Within r²SCAN, Sr2SnSe3 (P-3m1) is found to have an average volume per atom of 30.0 Å^3/atom.
Within GGA-PBEsol, La2InGe (P4/mmm) is found to have a bulk modulus K of 61 GPa.
Within PET-OMAD-S (machine-learned potential), HfSeH2 (R3m) is found to have a min. optical phonon freq. at Γ (imag. as negative) of 183.2 cm⁻¹.
Within HISS, intermetallic CaMgAu2 (P4/mmm) is found to have a C13 of 48.29 GPa, a C33 of 108.3 GPa, a C44 of 30.10 GPa, a Poisson's ratio νH in the Hill approximation of 0.321, a longitudinal sound velocity vl (polycrystalline) of 3.270 km s⁻¹ and a transverse acoustic velocity vT in polycrystalline form of 1.679 km s⁻¹.
Within r2SCAN+D3(BJ), Re2S3Te (Pm) is found to have a calculated density of 8.324 g cm⁻³, an average nearest-neighbor distance of 2.426 Å, a unit-cell parameter a of 5.914 Å, a unit cell dimension b of 3.110 Å, a c of 6.652 Å and a cell angle beta (conventional cell) of 103.6 degrees.
YAlAs2 (P3m1) was studied in vdW-DF2, where its conduction-band effective mass equals 0.11 m₀.
Within HSE, Ti2VZn (P4/mmm) is found to have a computed electronic band gap of 0.00 eV.
KNa2P (R3m) was studied in GGA-PBEsol (remark: doubtful: the gap is so narrow that the bands may be crossed or inverted), where its computed electronic band gap equals 0.06 eV.